Formula  Symmetry  System  Functional  Remark  Result
Al4FeSc2Si2  I4/mmm  neutral scandium-site vacancy, 36-atom cell, μ_i = μ_i(pure element)  DFT-PBEsol  doubtful: it relaxed to a cell whose proportions differ from the given one's by over 8%  defect formation enthalpy ΔH_f 3.46 eV
scheelite-type scandium vanadate  I4_1/a  (001) surface, slab thickness = 7.9 Å  DFT-r2SCAN  -  E_surf 0.71 J/m2
Zr5Si4  P6_3/mcm  neutral zirconium-site vacancy (7-fold site), silicon-rich, 36 atoms/cell  DFT-PBEsol  -  defect formation enthalpy ΔH_f 2.37 eV
AgCuNiSn  Ama2  (010) surface, 8.9 Å film  DFT-HSE06  -  WF 4.40 eV
manganese selenide  R-3m  -  DFT-PBEsol  not the ground state  lattice parameter a 3.725 Å; unit-cell edge length c 26.32 Å
Pd12Sr  Immm  cadmium dopant on a palladium site (site 2 of 3), 1 of 24 replaced  optB88-vdW  -  density of states within about 0.4 eV of the Fermi energy 1.237 states/eV per atom
Mo3VS6Se2  Pm  neutral Se vacancy (next to 1 Mo and 2 V), 24-atom cell  DFT (LDA)  doubtful: the average over energy may be far from the value at the Fermi level itself, and can even change the other way  density of states within about 0.4 eV of the Fermi energy 0.244 states/eV per atom
LiRuBi2O6  P21/c  neutral Bi-on-Li antisite, 40-atom cell  DFT-r2SCAN  not the ground state  cell spin magnetic moment 10 μB; maximum local spin moment 1.610 μB
Cu3TlSe2  C2/m  (110) surface, slab thickness = 11.1 Å  HISS+SOC  -  computed direct gap E_g,dir 1.872 eV
PtNi2Cu3  R-3m  (0001) surface, 6.3 Å film  DFT-r2SCAN  -  density of states within about 0.2 eV of the Fermi energy 0.573 states/eV per atom; maximum local spin moment 0.859 μB
InSc2F7  Cmmm  neutral fluorine-site vacancy (site 2 of 3), 30-atom simulation cell  DFT-HSE06  -  average displacement of first-nearest-neighbor atoms away from the defect site 0.008 Å; max. displacement of host atoms 0.376 Å
ordered Ba0.25Sr0.75LaNSe  P1  -  DFT-PBEsol  -  volume 26.8 A^3/atom
AlCr4Nb5  P4/mmm  -  SevenNet-0 (machine-learned potential)  -  volume 15.3 A^3/atom
AgAu2Pd5  Pbam  neutral palladium-site vacancy (site 2 of 3), 32-atom cell, μ_i = μ_i(pure element)  r²SCAN+SOC  doubtful: it includes the strain energy of another functional's geometry  defect formation enthalpy ΔH_f 1.19 eV
Ba2LaAu  P4mm  (110) surface, 5.5 Å film  WC  -  WF 1.11 eV
K2FrH3  P-3m1  (11-20) surface, slab thickness = 8.3 Å  DFT-PBEsol  -  ionization potential 3.20 eV